GaN in the flat-layer P6_3/mmc-type hexagonal structure (planarity imposed), with Be on 4.17% and Hf on 4.17% of cation sites, zero stress, one Ga$_{44}$Be$_{2}$Hf$_{2}$N$_{48}$ special quasirandom structure (SQS) / r2SCAN+rVV10 / effective coordination number of N 3.4 / mean bond length of N 1.927 Å
layered hexagonal (held flat) Al0.75Sc0.25N with Zr on 6.25% of the cation sites and compensating vacancies on 2.08% of the cation sites, clamped to the wurtzite phase's (0001) plane at -1% biaxial strain, one quasi-random Al32Sc12Zr3N48 cell / r2SCAN+rVV10 / effective coordination number of N 3.4 / mean bond length of N 1.887 Å
GaN in the flat-layer P6_3/mmc-type hexagonal structure (planarity imposed), with Zn on 16.7% and Ge on 16.7% of cation sites, zero stress, one Ga$_{32}$Zn$_{8}$Ge$_{8}$N$_{48}$ special quasirandom structure (SQS) / r2SCAN+rVV10 / effective coordination number of N 3.5 / mean bond length of N 1.938 Å